With B3LYP-D4/C-PCM with no outer waters, we obtain for [Fe(C2O4)2(H2O)2]²⁻(aq) (octahedral, quintet, ligand bound by 4 carboxyl O; ligand, in any protonation state: oxalate) an O–H bond length for the most positively charged H of 0.970 Å, a vibrational zero-point energy of 260.4 kJ mol⁻¹ and a number of atoms directly bonded to the iron atom of 6.
Calculations on [Ti(H2PO4)(H2O)5]²⁺ dissolved in water (octahedral, doublet, ligand bound by 1 phosphoryl O, protonated at phosphoryl O ×2; ligand, in any protonation state: phosphate) with B3LYP-D4/C-PCM with no outer waters yield an O–H bond length for the most positively charged H of 0.972 Å, a vibrational zero-point energy of 427.1 kJ mol⁻¹ and a number of atoms directly bonded to the titanium atom of 6.
Calculations on aqueous [Hf(C2H2O3)(OH)4]²⁻ (distorted octahedral, singlet, ligand bound by 1 alcohol O and 1 carboxyl O; ligand, in any protonation state: glycolate) with B3LYP-D4/C-PCM with no outer waters yield an O–H bond length for the most positively charged H of 0.967 Å, a vibrational zero-point energy of 240.1 kJ mol⁻¹ and a number of atoms directly bonded to the hafnium atom of 6.
With B3LYP-D4/C-PCM with no outer waters, we obtain for [Hg(C10H12N2O8)(H2O)]²⁻(aq) (distorted capped trigonal prismatic, singlet, ligand bound by 2 amine N and 4 carboxyl O; ligand, in any protonation state: ethylenediaminetetraacetate) an O–H bond length for the most positively charged H of 0.970 Å, a vibrational zero-point energy of 680.7 kJ mol⁻¹ and a number of atoms directly bonded to the mercury atom of 7.